Y₂IrGa₃(112̄) surface (No. 8) by r2SCAN+rVV10 => surface formation energy 1.43 J/m2
Cu2PdTe6 (P21/c), (10-3) surface by r2SCAN+rVV10 => surface formation energy 0.43 J/m2
NaSrAs(101̄0) surface (No. 189) by r2SCAN => surface formation energy 0.75 J/m2
Nd₅Ta₂O₁₂(111̄) surface (No. 12) by r2SCAN => surface formation energy 1.11 J/m2
W₂Ni₃Si Laves phase(112̄2) surface by r2SCAN => surface formation energy 3.05 J/m2
NaBa₁₆Cu₃₁O₃₂(201) surface (No. 12) by r2SCAN (remark: may be polar) => surface formation energy 0.72 J/m2
SrPd₅(202̄1) surface (No. 191) by LDA => surface formation energy 1.63 J/m2
ZrCuGe₂(110) surface (No. 129) by r2SCAN => surface formation energy 1.65 J/m2
ZrTi₄Be₅(101) surface (No. 123) by r2SCAN+rVV10 => surface formation energy 2.83 J/m2
NaCl-type gadolinium monoxide(331) surface by r2SCAN => surface formation energy 1.02 J/m2
HfNbN₂(110) surface (No. 123) by r2SCAN+rVV10 => surface formation energy 1.74 J/m2
Zn₂Fe₃CrO₈(011̄2) surface (No. 166) by r2SCAN+U => surface formation energy 1.36 J/m2
BaMg₅Cu₂(121) surface (No. 71) by r2SCAN => surface formation energy 0.73 J/m2
Ti3Ta2B6 (Cmmm), (101) surface by r2SCAN => surface formation energy 3.31 J/m2
ThWGe₂(203) surface (No. 62) by r2SCAN+rVV10 => surface formation energy 1.49 J/m2
spinel Y₂MgTe₄(311) surface by r2SCAN => surface formation energy 0.53 J/m2
CdIn₄Sb₄Se(112̄0) surface (No. 160) by r2SCAN => surface formation energy 0.41 J/m2
Sc₃Pd₄In(211) surface (No. 229) by r2SCAN => surface formation energy 1.26 J/m2
La4PdO8 (Cmmm), (110) surface by r2SCAN+U+rVV10 => surface formation energy 0.96 J/m2
Zr₂Fe₃Ge(112̄3) surface (No. 194) by r2SCAN => surface formation energy 2.27 J/m2
Ta2Be3 (Cmcm), (010) surface by r2SCAN => surface formation energy 2.90 J/m2
Na3AlP2 (Ibam), (110) surface by r2SCAN => surface formation energy 0.54 J/m2
Hf₄ZrMnSb₂(310) surface (No. 140) by r2SCAN => surface formation energy 1.43 J/m2
La2AgIn8 (P4/mmm), (112) surface by r2SCAN => surface formation energy 0.69 J/m2
Gd3Ni7B2 (P63/mmc), (10-10) surface by r2SCAN => surface formation energy 1.65 J/m2
Zr₃Zn₃O(110) surface (No. 227) by r2SCAN+rVV10 => surface formation energy 1.92 J/m2
AcAu4Zn6 (P-6m2), (20-21) surface by r2SCAN => surface formation energy 0.96 J/m2
CdZn₁₅Ge₁₆As₈P₂₄(13̄2) surface (No. 1) by r2SCAN => surface formation energy 0.82 J/m2
Ti₈Sb(001) surface (No. 139) by r2SCAN => surface formation energy 1.72 J/m2
Zr₂TiN₃(103) surface (No. 71) by r2SCAN => surface formation energy 1.51 J/m2
MnFe₄SiB₂(105) surface (No. 140) by r2SCAN => surface formation energy 2.62 J/m2
KSrTa₂O₆(100) surface (No. 123) by PBEsol => surface formation energy 1.14 J/m2